Relaxed structures from a DFT study of these cases:
- an O vacancy with Mg in place of Hf beside it near the interface of monoclinic HfO2(001) on amorphous SiO2
- an O vacancy near the interface of monoclinic HfO2(001) on amorphous SiO2

They can include metastable forms and reference structures, such as a clean host or a free molecule. Learned potentials proposed many of the starting structures, and made any amorphous part.

A periodic cell (Hf49MgO177Si39, charge +1, net moment 1 μB), relaxed in HSE06:
266
Lattice="11.4649 0 0 0.1224 11.5557 0 0 0 26.6217" pbc="T T T"
O 0.554 4.058 0.039
O 10.516 1.81 0.098
O 2.895 8.62 0.086
O 7.958 8.823 0.106
O 3.474 11.304 0.096
O 1.192 6.717 0.202
O 6.165 4.13 0.31
O 2.802 2.277 0.507
O 9.658 5.265 0.526
O 0.606 9.29 0.5
O 7.468 0.248 0.599
O 5.468 7 0.75
Hf 5.705 11.384 0.67
Hf 3.562 6.758 0.943
Hf 10.019 8.988 0.966
Hf 0.803 2.206 1.21
Hf 7.772 4.46 1.241
Hf 9.137 0.763 1.391
Hf 4.736 3.166 1.382
Hf 2.424 10.071 1.547
Hf 0.147 5.561 1.571
Hf 6.836 7.971 1.667
O 1.222 0.293 1.787
O 8.326 2.659 1.814
O 3.635 4.877 1.764
O 5.875 9.713 1.894
O 10.652 7.328 2.006
O 5.481 1.423 2.361
O 10.142 10.665 2.396
O 0.922 3.749 2.533
O 7.758 6.14 2.454
O 3.3 8.329 2.564
O 10.838 1.714 2.729
O 8.634 8.636 2.714
O 6.322 3.988 2.828
O 1.692 6.241 2.818
O 3.867 10.926 2.798
O 3.54 2.811 3.218
O 10.338 5.083 3.217
O 8.142 0.518 3.261
O 1.251 9.698 3.254
O 5.9 7.546 3.483
Hf 0.348 11.518 3.64
Hf 7.155 2.252 3.676
Hf 2.634 4.586 3.685
Hf 9.511 6.935 3.697
Hf 4.852 9.313 3.746
Hf 3.981 1.021 4.025
Hf 10.871 3.319 4.136
Hf 1.785 7.902 4.121
Hf 8.678 10.271 4.084
Hf 6.334 5.658 4.162
O 1.954 0.712 4.439
O 8.867 2.99 4.507
O 4.34 5.347 4.478
O 6.672 9.978 4.473
O 11.244 7.52 4.573
O 5.869 1.278 5.041
O 10.554 10.515 5.045
O 1.313 3.594 5.094
O 8.227 5.899 5.105
O 3.655 8.209 5.153
O 11.17 1.43 5.323
O 6.614 3.735 5.395
O 2.082 6.031 5.408
O 8.971 8.354 5.367
O 4.404 10.676 5.373
O 3.602 2.018 5.886
O 10.501 4.36 5.93
O 1.383 8.964 5.91
O 8.287 11.298 5.89
O 5.974 6.562 6.048
Hf 1.61 1.677 6.281
Hf 8.493 4.011 6.325
Hf 10.875 8.586 6.329
Hf 6.307 10.929 6.294
Hf 3.951 6.309 6.357
Hf 9.915 0.389 6.688
Hf 5.318 2.696 6.715
Hf 0.78 5 6.761
Hf 7.714 7.33 6.771
Hf 3.134 9.608 6.751
O 4.37 4.474 7.142
O 6.762 9.116 7.135
O 2.213 11.429 7.133
O 8.997 2.214 7.15
O 11.355 6.811 7.235
O 10.9 10.256 7.648
O 6.21 1.002 7.688
O 1.651 3.299 7.705
O 8.564 5.619 7.748
O 4.019 7.906 7.75
O 0.102 1.226 7.925
O 7.027 3.569 8.01
O 2.454 5.851 8.023
O 9.391 8.14 8.011
O 4.811 10.47 7.985
O 8.802 0.038 8.457
O 4.244 2.341 8.528
O 2.014 9.222 8.491
O 11.123 4.624 8.583
O 6.694 7.028 8.679
Hf 7.903 1.804 8.894
Hf 1.102 11.045 8.911
Hf 3.307 4.127 8.952
Hf 10.235 6.443 9.004
Hf 5.752 8.818 8.988
Hf 4.721 0.526 9.345
Hf 9.455 9.821 9.327
Hf 0.12 2.784 9.351
Hf 7.088 5.177 9.376
Hf 2.512 7.475 9.361
O 5.084 4.913 9.796
O 7.475 9.528 9.79
O 2.763 0.021 9.855
O 9.575 2.367 9.919
O 0.537 6.956 9.93
O 11.353 9.89 10.19
O 6.611 0.863 10.325
O 1.951 3.139 10.292
O 4.395 7.744 10.328
O 8.948 5.32 10.353
O 0.505 0.928 10.47
O 7.239 3.352 10.62
O 2.838 5.554 10.62
O 5.214 10.201 10.605
O 9.671 7.846 10.737
O 4.245 1.71 11.03
O 9.183 10.975 11.015
O 2.071 8.791 11.073
O 11.158 3.818 11.223
Hf 9.124 3.66 11.495
Hf 4.734 5.962 11.52
O 6.724 6.174 11.47
Hf 2.283 1.181 11.568
Hf 0.094 8.123 11.607
Hf 7.4 10.545 11.675
Mg 10.923 11.356 11.71
Hf 5.982 2.22 11.826
Hf 3.738 9.471 11.768
Hf 1.434 4.587 11.931
Hf 8.357 7.072 12.41
O 5.071 4.031 12.466
O 7.453 8.784 12.46
O 3.274 11.207 12.535
O 1.457 6.799 12.551
O 5.87 0.12 12.765
O 2.509 3.029 12.792
O 10.907 9.674 12.826
O 3.968 7.73 12.921
O 0.639 0.605 13.001
O 7.784 2.323 12.99
O 9.2 4.765 13.145
O 10.426 6.896 13.083
O 3.305 5.354 13.289
Si 3.868 3.586 13.541
Si 2.719 6.868 13.548
O 8.563 11.427 13.487
O 0.393 4.684 13.6
O 4.647 2.013 13.652
Si 10.487 5.441 13.912
Si 5.099 0.538 14.103
O 1.516 9.771 14.089
Si 8.008 1.201 14.165
O 8.089 6.944 14.391
Si 0.885 11.31 14.35
O 6.459 0.885 15.047
O 2.324 7.418 15.01
O 3.841 3.759 15.122
O 4.404 11.138 15.062
O 10.969 11.083 15.178
O 1.831 0.455 15.367
Si 1.687 8.844 15.444
O 10.343 5.281 15.516
O 8.418 1.901 15.621
O 9.123 9.076 15.555
Si 8.297 7.684 15.795
O 0.223 8.735 16.074
Si 10.457 9.81 16.061
Si 3.148 11.213 16.106
Si 6.983 1.766 16.418
O 2.687 9.689 16.405
O 6.019 3.042 16.516
Si 4.562 3.804 16.543
O 6.852 7.946 16.455
O 4.758 5.365 16.828
Si 10.258 5.784 17.046
O 9.061 6.86 16.984
O 3.501 0.461 17.402
O 0.189 6.481 17.457
O 10.209 10.336 17.547
O 3.547 3.098 17.565
O 4.617 7.879 17.696
O 6.983 0.937 17.771
Si 6.149 8.419 17.811
O 6.376 10.011 17.835
Si 4.207 6.338 17.997
O 10.025 4.66 18.224
O 2.636 6.172 18.175
Si 3.107 1.747 18.324
O 1.536 1.694 18.643
Si 1.162 6.449 18.736
Si 6.986 11.178 18.761
Si 10.045 10.694 19.098
O 6.696 7.816 19.227
O 4.983 5.823 19.307
O 10.75 0.478 19.396
O 8.453 10.886 19.367
O 1.164 7.844 19.518
O 3.98 1.701 19.656
Si 10.737 4.425 19.695
O 0.644 5.284 19.721
Si 0.432 1.516 19.828
O 5.904 11.35 19.931
O 11.123 2.902 19.997
O 10.672 9.529 20.026
Si 6.182 6.549 20.1
O 7.405 5.537 20.322
Si 0.664 8.992 20.504
O 1.796 10.162 20.456
Si 4.791 0.8 20.71
O 9.799 4.875 20.928
O 1.2 1.037 21.186
O 5.815 1.759 21.484
Si 8.333 5.038 21.549
O 5.518 6.898 21.544
O 3.656 0.024 21.587
Si 2.178 11.262 21.598
O 5.239 4.245 21.963
O 0.556 8.482 22.038
O 7.745 3.61 22.106
Si 6.242 3.035 22.354
Si 5.054 5.737 22.578
O 8.311 6.185 22.71
O 1.685 10.622 23.022
O 3.557 5.849 23.106
Si 0.746 9.321 23.409
O 6.059 2.487 23.875
O 6.015 5.821 23.874
Si 7.407 6.592 24.008
O 10.771 9.773 23.957
O 10.159 0.668 24.328
O 1.711 4.677 24.335
O 7.134 8.154 24.259
O 11.27 2.949 24.406
Si 3.222 5.163 24.545
O 8.286 10.403 24.497
O 3.546 1.405 24.58
O 1.355 8.398 24.585
O 10.71 5.458 24.753
Si 9.815 10.743 24.801
Si 4.815 2.418 24.885
O 4.134 3.869 24.907
Si 0.348 4.33 25.052
Si 11.119 1.582 25.202
O 8.154 6.006 25.324
Si 7.29 9.398 25.295
O 1.152 1.048 25.683
O 3.455 6.188 25.711
O 5.954 10.17 25.717
Si 9.699 6.178 25.778
Si 2.791 1.071 25.977
O 10.159 7.683 26.012
Si 1.398 8.195 26.183
O 5.223 1.813 26.354
O 9.984 10.739 26.419

A periodic cell (Hf49MgO177Si39), relaxed in HSE06:
266
Lattice="11.4649 0 0 0.1224 11.5557 0 0 0 26.6217" pbc="T T T"
O 10.51 1.839 0.11
O 0.549 4.084 0.054
O 2.893 8.643 0.108
O 7.954 8.836 0.115
O 3.47 11.328 0.105
O 1.188 6.742 0.222
O 6.166 4.152 0.321
O 2.796 2.302 0.512
O 9.647 5.295 0.531
O 0.601 9.314 0.514
O 7.465 0.274 0.599
Hf 5.705 11.406 0.67
O 5.46 7.023 0.769
Hf 3.553 6.78 0.971
Hf 10.014 9.011 0.98
Hf 0.797 2.232 1.224
Hf 7.768 4.485 1.259
Hf 9.132 0.788 1.402
Hf 4.732 3.186 1.387
Hf 0.139 5.587 1.589
Hf 2.419 10.095 1.566
Hf 6.828 7.995 1.684
O 1.218 0.319 1.796
O 8.322 2.683 1.823
O 3.633 4.897 1.777
O 5.87 9.741 1.903
O 10.646 7.355 2.022
O 5.473 1.444 2.358
O 10.133 10.69 2.402
O 0.913 3.775 2.545
O 7.752 6.165 2.47
O 3.293 8.352 2.584
O 10.83 1.74 2.734
O 8.627 8.66 2.728
O 6.314 4.011 2.839
O 1.69 6.264 2.83
O 3.859 10.945 2.813
O 3.531 2.832 3.219
O 10.329 5.111 3.228
O 8.132 0.542 3.265
O 1.241 9.72 3.263
O 5.891 7.57 3.496
Hf 7.15 2.28 3.692
Hf 2.63 4.608 3.703
Hf 9.504 6.962 3.721
Hf 0.339 11.545 3.652
Hf 4.846 9.339 3.766
Hf 3.974 1.047 4.035
Hf 1.78 7.928 4.143
Hf 8.668 10.297 4.097
Hf 10.864 3.346 4.153
Hf 6.328 5.682 4.183
O 1.947 0.731 4.448
O 8.86 3.021 4.514
O 4.334 5.373 4.492
O 6.665 9.994 4.488
O 11.24 7.537 4.593
O 5.86 1.305 5.041
O 10.544 10.546 5.045
O 1.306 3.624 5.101
O 8.223 5.927 5.121
O 3.652 8.235 5.172
O 11.164 1.46 5.316
O 6.608 3.762 5.403
O 2.077 6.063 5.423
O 8.969 8.379 5.388
O 4.402 10.702 5.388
O 3.591 2.052 5.879
O 10.495 4.388 5.947
O 1.378 8.998 5.915
O 8.273 11.327 5.888
O 5.97 6.586 6.065
Hf 1.601 1.706 6.288
Hf 8.482 4.04 6.348
Hf 6.3 10.944 6.318
Hf 3.945 6.335 6.383
Hf 10.871 8.61 6.354
Hf 9.901 0.421 6.691
Hf 5.309 2.712 6.724
Hf 0.769 5.043 6.785
Hf 7.711 7.352 6.808
Hf 3.134 9.629 6.776
O 8.985 2.242 7.147
O 4.361 4.493 7.148
O 2.224 11.461 7.148
O 6.766 9.143 7.165
O 11.366 6.857 7.274
O 10.887 10.289 7.638
O 6.196 1.023 7.685
O 1.634 3.331 7.706
O 8.56 5.639 7.77
O 4.015 7.926 7.772
O 0.091 1.258 7.895
O 7.014 3.589 8.016
O 2.452 5.874 8.034
O 9.386 8.16 8.04
O 4.806 10.484 8.002
O 8.785 0.066 8.445
O 4.212 2.342 8.511
O 2 9.24 8.493
O 11.133 4.682 8.61
O 6.687 7.049 8.702
Hf 7.882 1.83 8.908
Hf 1.088 11.069 8.905
Hf 3.307 4.142 8.956
Hf 5.747 8.843 9.033
Hf 10.252 6.497 9.078
Hf 0.09 2.815 9.34
Hf 9.431 9.859 9.341
Hf 4.71 0.54 9.373
Hf 7.099 5.196 9.402
Hf 2.49 7.497 9.393
O 5.083 4.912 9.79
O 7.461 9.555 9.827
O 2.736 0.027 9.909
O 9.559 2.418 9.894
O 0.547 6.995 9.996
O 11.343 9.918 10.16
O 6.597 0.877 10.306
O 1.941 3.134 10.289
O 0.467 0.986 10.406
O 8.956 5.345 10.381
O 4.384 7.753 10.371
O 7.241 3.365 10.624
O 2.833 5.56 10.615
O 5.148 10.188 10.629
O 9.678 7.894 10.789
O 4.245 1.744 11.007
O 9.193 11.035 10.997
O 2.103 8.843 11.074
O 11.153 3.801 11.243
Hf 2.236 1.274 11.51
Hf 9.113 3.65 11.536
Hf 4.735 5.923 11.54
O 6.719 6.171 11.466
Hf 0.091 8.241 11.727
Mg 10.95 11.354 11.667
Hf 3.754 9.378 11.838
Hf 7.455 10.573 11.763
Hf 6.001 2.211 11.86
Hf 1.415 4.635 11.938
Hf 8.353 7.071 12.427
O 5.081 4.011 12.479
O 7.449 8.783 12.487
O 1.484 6.848 12.602
O 3.548 11.301 12.644
O 5.908 0.18 12.715
O 0.85 0.49 12.845
O 2.457 3.055 12.774
O 11.405 9.844 12.837
O 7.843 2.308 12.944
O 4.038 7.635 12.927
O 9.212 4.837 13.131
O 3.285 5.301 13.248
O 10.417 6.987 13.154
Si 3.849 3.545 13.526
O 8.542 11.412 13.465
O 4.536 1.965 13.578
O 0.381 4.748 13.597
Si 2.759 6.818 13.587
Si 4.605 0.344 13.677
Si 10.484 5.506 13.935
O 1.983 9.48 14.024
Si 0.888 10.856 14.003
Si 7.928 1.172 14.181
O 8.03 6.891 14.397
O 6.453 0.955 14.989
O 4.46 11.077 15.023
O 1.79 0.149 15.116
O 3.897 3.752 15.1
O 2.53 7.218 15.124
O 11.066 10.839 15.053
O 10.363 5.313 15.534
Si 1.921 8.693 15.466
O 8.461 1.899 15.599
O 9.249 8.876 15.595
Si 8.266 7.597 15.817
O 0.398 8.568 15.946
Si 10.612 9.629 16.004
Si 3.123 11.123 15.977
Si 6.979 1.736 16.343
O 6.836 7.992 16.436
Si 4.6 3.773 16.535
O 2.8 9.598 16.473
O 6.059 3.053 16.559
O 4.759 5.339 16.847
O 8.898 6.686 17.025
Si 10.186 5.724 17.084
O 3.372 0.476 17.245
O 3.546 3.092 17.541
O 10.431 10.162 17.505
O 11.504 6.518 17.575
O 6.994 0.914 17.724
O 4.578 7.84 17.671
Si 6.092 8.418 17.787
O 6.272 10.01 17.843
Si 4.151 6.308 17.98
O 2.566 6.142 18.113
Si 3.078 1.715 18.23
O 10.015 4.54 18.209
O 1.519 1.738 18.626
Si 7.013 11.161 18.692
Si 1.118 6.387 18.76
Si 10.112 10.597 19.007
O 6.646 7.802 19.199
O 8.508 10.777 19.185
O 10.784 0.399 19.331
O 4.886 5.838 19.338
O 3.987 1.564 19.535
O 1.182 7.731 19.622
Si 10.712 4.333 19.687
O 0.639 5.165 19.701
Si 0.427 1.464 19.793
O 11.061 2.812 20.04
O 10.69 9.47 20.024
O 6.041 11.36 19.963
Si 6.124 6.551 20.082
O 7.348 5.534 20.301
Si 0.669 8.933 20.529
O 1.819 10.084 20.458
Si 4.814 0.761 20.644
O 9.759 4.849 20.889
O 1.215 0.975 21.14
O 5.731 1.804 21.445
Si 8.296 5.034 21.512
O 5.504 6.922 21.544
O 3.81 11.529 21.535
Si 2.209 11.216 21.562
O 5.198 4.277 21.977
O 7.7 3.614 22.082
O 0.537 8.473 22.079
Si 6.194 3.049 22.329
Si 5.039 5.771 22.585
O 8.296 6.184 22.677
O 1.72 10.611 23.009
O 3.55 5.895 23.135
Si 0.761 9.337 23.423
O 6.032 2.487 23.851
O 6.011 5.85 23.875
Si 7.413 6.607 23.984
O 10.798 9.816 23.983
O 10.144 0.702 24.344
O 7.15 8.171 24.251
O 11.264 2.978 24.421
O 1.718 4.688 24.353
O 8.296 10.415 24.506
O 3.528 1.43 24.586
Si 3.225 5.189 24.564
O 1.363 8.417 24.606
O 10.724 5.492 24.765
Si 9.82 10.769 24.816
Si 4.806 2.435 24.88
O 4.141 3.894 24.914
Si 0.351 4.356 25.067
Si 11.111 1.611 25.215
O 8.166 6.024 25.298
Si 7.295 9.408 25.298
O 1.142 1.069 25.692
O 3.45 6.203 25.74
O 5.959 10.184 25.719
Si 9.699 6.205 25.781
Si 2.781 1.094 25.986
O 10.157 7.71 26.022
Si 1.397 8.22 26.202
O 5.22 1.834 26.35
O 9.98 10.766 26.434

A periodic cell (Hf49MgO177Si39, charge -1, net moment 1 μB), relaxed in HSE06:
266
Lattice="11.4649 0 0 0.1224 11.5557 0 0 0 26.6217" pbc="T T T"
O 10.496 1.849 0.119
O 0.519 4.099 0.07
O 2.878 8.659 0.11
O 7.94 8.846 0.109
O 3.458 11.345 0.103
O 1.174 6.756 0.224
O 6.176 4.171 0.32
O 2.788 2.322 0.52
O 9.632 5.324 0.521
O 0.591 9.333 0.526
O 7.46 0.281 0.623
Hf 5.695 11.427 0.694
O 5.446 7.046 0.779
Hf 3.539 6.802 0.992
Hf 10.001 9.036 0.988
Hf 0.786 2.255 1.236
Hf 7.77 4.508 1.27
Hf 9.126 0.81 1.422
Hf 4.742 3.212 1.398
Hf 0.136 5.61 1.602
Hf 2.418 10.121 1.573
Hf 6.825 8.011 1.691
O 1.209 0.34 1.786
O 8.324 2.707 1.826
O 3.638 4.917 1.776
O 5.873 9.759 1.902
O 10.637 7.376 2.011
O 5.482 1.469 2.362
O 10.137 10.714 2.405
O 7.753 6.193 2.472
O 0.924 3.8 2.554
O 3.3 8.384 2.587
O 10.831 1.772 2.738
O 8.626 8.692 2.726
O 6.317 4.039 2.84
O 1.705 6.295 2.819
O 3.874 10.986 2.793
O 3.563 2.875 3.236
O 10.339 5.145 3.234
O 8.152 0.583 3.292
O 1.262 9.763 3.279
O 5.901 7.607 3.503
Hf 0.228 0.029 3.662
Hf 7.166 2.322 3.711
Hf 2.643 4.642 3.713
Hf 9.512 7.001 3.728
Hf 4.857 9.379 3.769
Hf 3.992 1.078 4.048
Hf 8.677 10.326 4.117
Hf 10.88 3.379 4.171
Hf 6.336 5.715 4.196
Hf 1.791 7.959 4.156
O 1.958 0.809 4.414
O 8.875 3.073 4.509
O 4.343 5.412 4.493
O 6.672 10.05 4.478
O 11.247 7.591 4.572
O 5.885 1.346 5.047
O 10.561 10.585 5.044
O 1.33 3.667 5.109
O 8.241 5.965 5.117
O 3.671 8.281 5.176
O 11.173 1.496 5.311
O 6.63 3.807 5.401
O 2.094 6.108 5.417
O 8.979 8.419 5.377
O 4.407 10.756 5.361
O 3.622 2.078 5.908
O 1.391 9.009 5.925
O 8.298 11.33 5.928
O 10.524 4.413 5.96
O 5.985 6.625 6.057
Hf 1.615 1.76 6.285
Hf 6.304 10.994 6.327
Hf 8.505 4.092 6.362
Hf 3.956 6.385 6.398
Hf 10.877 8.669 6.356
Hf 9.925 0.459 6.714
Hf 5.341 2.771 6.746
Hf 0.799 5.097 6.81
Hf 7.73 7.386 6.811
Hf 3.142 9.685 6.774
O 8.979 2.269 7.127
O 6.755 9.165 7.124
O 2.185 11.48 7.052
O 4.407 4.56 7.156
O 11.363 6.902 7.234
O 10.914 10.333 7.627
O 6.241 1.079 7.686
O 1.686 3.378 7.716
O 8.593 5.689 7.757
O 4.048 7.979 7.781
O 0.128 1.332 7.878
O 7.046 3.654 8.009
O 2.485 5.938 8.038
O 9.401 8.233 8.041
O 4.822 10.55 7.956
O 8.869 0.128 8.523
O 2.066 9.326 8.514
O 4.308 2.453 8.56
O 11.191 4.752 8.62
O 6.686 7.067 8.672
Hf 7.939 1.902 8.922
Hf 1.11 11.14 8.881
Hf 3.354 4.231 8.99
Hf 5.707 8.85 8.97
Hf 10.304 6.584 9.07
Hf 4.721 0.629 9.366
Hf 0.218 2.886 9.351
Hf 7.104 5.245 9.425
Hf 9.441 9.892 9.417
Hf 2.538 7.586 9.478
O 2.746 0.264 9.709
O 9.658 2.529 9.834
O 7.447 9.521 9.762
O 5.122 4.924 9.875
O 0.588 7.124 9.935
O 11.357 10.028 10.149
O 6.672 0.869 10.297
O 2.06 3.202 10.311
O 0.471 1.035 10.398
O 8.978 5.482 10.351
O 4.494 7.747 10.413
O 5.19 10.252 10.539
O 7.339 3.369 10.578
O 2.879 5.62 10.634
O 9.764 7.943 10.778
O 4.419 1.637 11.134
O 2.191 8.834 11.114
O 11.305 3.885 11.239
O 9.058 10.973 11.15
Hf 9.295 3.804 11.457
O 6.762 6.155 11.522
Hf 2.217 1.198 11.568
Hf 4.761 5.965 11.635
Hf 7.175 10.465 11.623
Mg 10.883 11.468 11.599
Hf 0.192 8.332 11.742
Hf 6.239 2.163 11.863
Hf 1.615 4.611 12.037
Hf 3.907 9.5 11.952
Hf 8.464 7.07 12.411
O 3.064 11.169 12.36
O 7.598 8.79 12.451
O 5.179 3.832 12.606
O 1.509 6.853 12.558
O 2.618 2.898 12.818
O 11.266 9.96 12.751
O 0.607 0.656 12.928
O 8.274 2.701 12.867
O 7.203 0.595 13.01
O 9.37 5.043 13.046
O 4.046 7.696 13.016
O 5.508 10.473 13.101
O 3.346 5.374 13.239
O 10.528 7.147 13.241
Si 4.063 3.071 13.551
O 0.474 4.79 13.628
Si 2.756 6.859 13.59
O 4.855 1.581 13.653
Si 8.398 1.398 13.848
Si 10.616 5.633 13.938
Si 0.611 10.935 14.002
O 1.667 9.535 14.102
Si 5.05 0.007 14.251
O 8.035 6.892 14.378
O 10.673 10.828 14.943
O 3.9 10.977 14.988
O 3.845 3.486 15.057
O 2.331 7.252 15.102
O 1.333 0.159 15.3
O 8.022 1.787 15.393
O 6.077 0.196 15.481
O 10.435 5.394 15.536
Si 1.609 8.672 15.472
O 8.928 8.982 15.722
Si 8.142 7.564 15.816
O 11.526 8.527 15.902
Si 10.355 9.666 15.998
Si 2.705 11.078 16.05
Si 6.748 1.374 16.338
O 6.67 7.812 16.419
Si 4.456 3.568 16.531
O 5.82 2.688 16.579
O 2.395 9.554 16.581
O 4.665 5.14 16.813
O 8.855 6.684 17.008
Si 10.174 5.767 17.083
O 3.123 0.379 17.303
O 3.325 3.009 17.53
O 10.334 10.27 17.494
O 4.46 7.702 17.647
O 11.442 6.577 17.68
O 7.106 0.763 17.791
Si 5.97 8.303 17.767
Si 4.074 6.151 17.932
O 6.202 9.888 17.87
O 2.492 5.99 18.089
O 9.996 4.541 18.177
Si 2.907 1.639 18.264
O 1.367 1.682 18.716
Si 6.974 11.013 18.737
Si 1.097 6.331 18.805
Si 10.04 10.508 19.044
O 6.542 7.696 19.172
O 4.822 5.698 19.293
O 8.432 10.561 19.294
O 10.639 0.319 19.497
O 3.91 1.516 19.509
Si 10.644 4.308 19.673
O 0.592 5.1 19.724
O 1.286 7.644 19.706
Si 0.283 1.416 19.882
O 10.71 9.324 19.933
O 5.959 11.293 19.967
O 10.915 2.776 20.065
Si 6.028 6.448 20.05
O 7.263 5.454 20.292
Si 0.683 8.874 20.527
O 1.774 10.082 20.472
Si 4.754 0.735 20.624
O 9.694 4.862 20.863
O 1.113 0.956 21.217
O 5.689 1.792 21.398
Si 8.236 5.014 21.501
O 5.407 6.863 21.498
O 3.746 11.542 21.548
Si 2.15 11.209 21.587
O 5.151 4.244 22.005
O 7.662 3.591 22.089
O 0.506 8.46 22.087
Si 6.155 3.014 22.316
Si 4.992 5.747 22.591
O 8.239 6.189 22.641
O 1.697 10.588 23.033
O 3.511 5.883 23.155
Si 0.726 9.323 23.432
O 6.003 2.436 23.831
O 5.981 5.876 23.863
Si 7.387 6.627 23.966
O 10.762 9.814 23.975
O 7.126 8.192 24.241
O 10.138 0.707 24.344
O 11.221 2.997 24.436
O 1.716 4.651 24.388
O 8.274 10.434 24.507
O 3.508 1.446 24.596
Si 3.213 5.182 24.593
O 1.33 8.411 24.618
O 10.73 5.522 24.766
Si 9.801 10.778 24.817
Si 4.796 2.431 24.885
O 4.161 3.904 24.92
Si 0.329 4.365 25.083
Si 11.092 1.622 25.225
O 8.167 6.047 25.262
Si 7.274 9.426 25.301
O 1.128 1.093 25.691
O 5.945 10.208 25.727
O 3.436 6.203 25.761
Si 9.691 6.235 25.773
Si 2.764 1.113 25.998
O 10.146 7.739 26.017
Si 1.38 8.235 26.216
O 5.218 1.847 26.355
O 9.969 10.778 26.431
